Computed values

Calculations on an O atom (bonded to 2 In and 2 Ga; 2.75 Å from the defect) at interstitial H (charge -1; as H on metal; nearest metals Ga at 1.7 Å, Zn at 1.8 Å, Ga at 2.5 Å, In at 2.9 Å and In at 3.2 Å) in amorphous InGaZnO4 (cooled at 3 K/ps) with r2SCAN meta-GGA (remark: not checked against measurements; a learned potential made the glass; usually not the lowest form at this charge; without the cell's charged background, about 0.2 eV higher per unit of positive charge; with the core hole its sign may differ) yield an initial-state O 1s binding-energy shift (relative to its element's mean in the defect-free film) of -0.26 eV and an initial-state O 1s binding-energy shift (relative to the same atom without the defect) of -0.06 eV.